compound	case	method	result
TS3 structure on the Si–O cleavage pathway of SiF3-OSi(OH)3 (a molecular model of SiO2) reacting with HF in water	6 further explicit waters, etchant at 1 mol/L, associative path; at this point: H transfer	ωB97M-V/SMD//B3LYP-D4	Si-O Wiberg bond order (bond to the leaving group) 0.43; intrinsic atomic orbital charge on the central Si 1.99 e; intrinsic atomic orbital charge on the leaving O -0.92 e
the intermediate in the aqueous cleavage of the Si-O bond of SiF-O at a bridgehead of the cage Si(OSiH2O)3SiH (a cluster model of SiO2) by HF2⁻	3 further explicit waters, etchant at 1 mol/L, associative path; at this point: adduct	ωB97M-V/SMD//B3LYP-D4	Si-O Wiberg bond order (bond to the leaving group) 0.53; intrinsic atomic orbital charge on the central Si 1.94 e; intrinsic atomic orbital charge on the leaving O -1.01 e
TS2 for Si-O bond cleavage in Si(CH3)(OH)2-OSiH3 by HF in water, a cluster model of a low-k organosilicate	4 further explicit waters, etchant at 1 mol/L, associative path; at this point: H transfer	ωB97M-V/SMD//B3LYP-D4	Si-O Wiberg bond order (bond to the leaving group) 0.40; intrinsic atomic orbital charge on the central Si 1.82 e; intrinsic atomic orbital charge on the leaving O -0.92 e
third activated complex of the reaction in which an aqueous OH⁻ ion breaks the silicon–oxygen bond of the SiO2 model compound Si(OH)2F-OSiH3	6 further explicit waters, etchant at 1 mol/L, associative path; at this point: 2 H transfers	ωB97M-V/SMD//B3LYP-D4	Si-O Wiberg bond order (bond to the leaving group) 0.67; intrinsic atomic orbital charge on the central Si 1.90 e; intrinsic atomic orbital charge on the leaving O -1.02 e
third intermediate in the aqueous cleavage of the Si-O bond of SiF3-OAl(OH)2(H2O) (a cluster model of a silicate of Al) by HF2⁻	3 further explicit waters, etchant at 1 mol/L, associative path; at this point: adduct	ωB97M-V/SMD//B3LYP-D4	Si-O Wiberg bond order (bond to the leaving group) 0.44; intrinsic atomic orbital charge on the central Si 2.01 e; intrinsic atomic orbital charge on the leaving O -0.88 e
first transition state in the aqueous cleavage of the Si-O bond of Si(C(CH3)3)(CH3)2-OSiH3 (a cluster model of a silylated oxide or low-k film) by F⁻	3 further explicit waters, etchant at 1 mol/L, associative path; at this point: Si-F forms	ωB97M-V/SMD//B3LYP-D4	Si-O Wiberg bond order (bond to the leaving group) 0.56; intrinsic atomic orbital charge on the central Si 1.50 e; intrinsic atomic orbital charge on the leaving O -1.00 e; Si-F Wiberg bond order (forming bond) 0.18
second transition state in the aqueous cleavage of the Si-O bond of SiF3-OSiH3 (a cluster model of SiO2) by NH2OH (by its O)	3 further explicit waters, etchant at 1 mol/L, associative path; at this point: H transfer	ωB97M-V/SMD//B3LYP-D4	Si-O Wiberg bond order (bond to the leaving group) 0.70; intrinsic atomic orbital charge on the central Si 2.02 e; intrinsic atomic orbital charge on the leaving O -1.03 e
the second intermediate in the aqueous cleavage of the Si-O bond of Si(OH)3-OAs(OH)2 (a cluster model of arsenic-doped oxide) by H2F3⁻	3 further explicit waters, etchant at 1 mol/L, associative path; at this point: adduct	ωB97M-V/SMD//B3LYP-D4	Si-O Wiberg bond order (bond to the leaving group) 0.36; intrinsic atomic orbital charge on the central Si 1.92 e; intrinsic atomic orbital charge on the leaving O -0.79 e; Si-F Wiberg bond order (new bond) 0.51
first TS of aqueous Si–O bond scission in the low-k OSG cluster model Si(CH3)F2–OSiH3 by the OH⁻ anion	3 further explicit waters, etchant at 1 mol/L, associative path; at this point: Si-O forms and H transfer	ωB97M-V/SMD//B3LYP-D4	Si-O Wiberg bond order (bond to the leaving group) 0.77; intrinsic atomic orbital charge on the central Si 1.96 e; intrinsic atomic orbital charge on the leaving O -1.01 e; Si-O Wiberg bond order (forming bond) 0.04
first transition state in the aqueous cleavage of the Si-O bond of Si(OH)3-OH by F⁻	no further explicit waters, etchant at 1 mol/L, associative path; at this point: Si-F forms	ωB97M-V/SMD//B3LYP-D4	Si-O Wiberg bond order (bond to the leaving group) 0.72; intrinsic atomic orbital charge on the central Si 1.93 e; intrinsic atomic orbital charge on the leaving O -0.94 e; Si-F Wiberg bond order (forming bond) 0.17
third transition state in the aqueous cleavage of the Si-O bond of Si(OH)3-OC2H5 (a cluster model of deposited SiO2) by water (helped by H3PO4)	3 further explicit waters, etchant at 1 mol/L, associative path; at this point: Si-O breaks	ωB97M-V/SMD//B3LYP-D4	Si-O Wiberg bond order (bond to the leaving group) 0.22; intrinsic atomic orbital charge on the central Si 1.90 e; intrinsic atomic orbital charge on the leaving O -0.58 e
intermediate in the aqueous cleavage of the Si-O bond of SiH2(GeH3)-OH (a cluster model of SiGe) by OH⁻	3 further explicit waters, etchant at 1 mol/L, associative path; at this point: adduct	ωB97M-V/SMD//B3LYP-D4	Si-O Wiberg bond order (bond to the leaving group) 0.68; intrinsic atomic orbital charge on the central Si 1.12 e; intrinsic atomic orbital charge on the leaving O -0.88 e